| Compound | Space group | Functional | Remark | Energy of formation [eV per atom] |
|---|---|---|---|---|
| CdGaF6 | R-3 | DFT (LDA) | doubtful: it includes the strain energy of another functional's geometry | -2.19 |
| Mg2Hg5STe6 | R3m | DFT (PBEsol) | - | -0.35 |
| BAl3P3As | P3m1 | DFT (PBEsol) | - | -0.27 |
| NiPt2Ag3Bi6 | R-3 | PET-OMat-S (machine-learned potential) | - | -0.09 |